Calculations on phosphorus incorporated on the tellurium sublattice (next to 3 Ge and 3 Sb) in Ge2SbGaTe5 (P3m1) (20% P substitution) with LDA yield an electronic DOS in a window of about ±0.4 eV centered on the Fermi energy of 0.377 states/eV per atom.

Measurements on TiSe (phase not stated) find a formation enthalpy of -222 kJ/mol (298.15 K, provisional value, uncertainty 42 kJ/mol, phase homogeneity range uncertain, calorimetry). Calculations on TiSe (P63/mmc) with PBEsol yield an E_form of -1.21 eV/atom.